First-principles data

With r2SCAN + SOC, we obtain for Lu5Au2Te2 [Cmce] (r2SCAN structure, axes b < c < a) (remark: without dispersion, so weakly bound layers or chains may lie too far apart) a Fermi velocity averaged over the Fermi surface of 1.37 ×10⁵ m/s.
Calculations on Mo on In's site in zinc-blende InSb [F-43m] with r2SCAN+rVV10 yield a d_NN(Mo–Sb) at q = +1 of 2.69 angstrom and a Mo dopant offset from the lattice site at q = +1 of 0.11 angstrom.
Calculations on the oxidative addition Pt(PF3)3(g) + H2O(g) → PtH(OH)(PF3)3(g) with ωB97X-D3(BJ) (remark: a species has a lower, rearranged form) yield an internuclear distance R(O-H) of the ruptured bond in the reaction product of 3.66 angstrom, a Mayer bond index for the cleaved O-H bond in the product of 0.10, a length of the newly formed Pt–O bond in the product of 2.09 angstrom, a Pt-O Mayer BO (bond formed, product) of 0.60, a length of the newly formed Pt–H bond in the product of 1.58 angstrom and a Pt-H Mayer BO (bond formed, product) of 0.81.
With unimolecular rate theory on ωB97M(2)//PBE0-D3(BJ), we obtain for gaseous Al(C2H5)Br2 (10 Pa in 100 Pa of N2) (remark: the same calculation in ωB97M-V missed its lab check on main-group rates) a decadic logarithm of the overall unimolecular decomposition rate by single-step reactions, in s⁻¹, at 100 °C of -10.0, a decadic logarithm of the overall unimolecular decomposition rate by single-step reactions, in s⁻¹, at 200 °C of -5.2, a decadic logarithm of the overall unimolecular decomposition rate by single-step reactions, in s⁻¹, at 300 °C of -2.1, a decadic logarithm of the overall unimolecular decomposition rate by single-step reactions, in s⁻¹, at 400 °C of 0.2 and a temperature at which the total single-step unimolecular decomposition rate constant reaches 0.01 s⁻¹ of 305 °C.
Calculations on gaseous Mo(CH3O)(OH)F2 with ωB97M-V//ωB97X-D3(BJ) yield a singlet–triplet energy difference (singlet minus triplet) of 29.5 kJ mol⁻¹.
With transition-state theory on ωB97M-V//r2SCAN+rVV10, we obtain for bis(ethylcyclopentadienyl)ruthenium adsorbed on a full inhibitor layer of HCOOH (bound by HCOOH + OH* → CHO2* + H2O; 4.1 per nm²), less one molecule per cell, on amorphous SiO2 with 4.1 OH per nm² (1.45 nm² cell, gas at 10 Pa) (remark: not checked against measurements; one patch of a glass that a learned potential made; the slab has a lower form; with estimated vibrations) a base-10 logarithm of the equilibrium fractional coverage of the intact adsorbate at 250 °C, without reactions of -6.0.
With B2GP-PLYP-D3(BJ)//ωB97X-D3(BJ), we obtain for gaseous MoBr3 (name: molybdenum tribromide) (remark: not checked against measurements) an ionization energy without geometry relaxation of 8.56 eV, a first adiabatic ionization energy of 8.45 eV, a vertical first electron affinity of 1.96 eV, an adiabatic EA of 2.58 eV and an anion vertical detachment energy of 3.12 eV.
Calculations on the aqueous cleavage of the Hf-O bond of Hf(OH)3-OSi(OH)3 (a cluster model of a silicate of Hf) by acid hydrolysis with H3O⁺ (3 further explicit waters, etchant at 1 mol/L, hydrolysis) with ωB97M-V/SMD//B3LYP-D4 (remark: this method missed its lab check; includes the metal's uptake of water; the metal may hold too few waters; forms with a further bridge, which can be much lower, were left out) yield an electronic energy of the entrance-channel complex relative to the separated-reactant asymptote of -153.8 kJ mol⁻¹, a transition-state electronic energy for Hf–O bond cleavage relative to separated reactants of -89.2 kJ mol⁻¹ and an electronic energy of the exit-channel complex relative to the separated-reactant asymptote of -125.9 kJ mol⁻¹.